hybrid DFT (HSE06) gives a neutral Ca_{La} center in CaLa2InO (P4/mmm, No. 123) (30-site supercell) a near-Fermi-level density of states (DOS, window half-width ≈ 0.4 eV) of 0.377 states/eV per atom.
DFT (r2SCAN) gives a neutral Si vacancy (site 2 of 3) in BaSi6 (Cmcm) (28-atom cell) a near-Fermi-level density of states (DOS, window half-width ≈ 0.4 eV) of 0.237 states/eV per atom.